| Formula | Space group | Functional | Density of states within about 0.2 eV of the Fermi level [states/eV per atom] |
|---|---|---|---|
| TaNbGe2Si2 | C2/m | SOGGA | 0.281 |